DFT results

When FrLi₂P (space group #59) is calculated with HSE06 hybrid DFT, the theoretical direct band gap is 1.17 eV, the theoretical fundamental gap including spin–orbit effects is 1.17 eV and the theoretical minimum direct band gap with spin-orbit coupling is 1.17 eV.